Computed values

| Compound | Symmetry | Case | observed | Functional | E$_{surf}$ [J/m2] |
|---|---|---|---|---|---|
| trigonal TiO$_{2}$ | P3$_{1}$21, No. 152 | (10$\bar{1}$1) surface, 3.9 Å film | TiO2 (rutile, P42/mnm): mean surface energy 2.2 J/m² (calorimetry) | GGA-PBE | 0.53 |
| rhombohedral LaAlO$_{3}$ | R$\bar{3}$c, No. 167 | (11$\bar{2}$0) surface, 10.7 Å film | - | GGA-PBEsol | 1.42 |